V2W5C2N5 (space group P3m1), Ti-on-W substitution (Ti_W) (site 3 of 5), 20% Ti doping by HISS -> density of states within about 0.4 eV of the Fermi level 0.340 states/eV per atom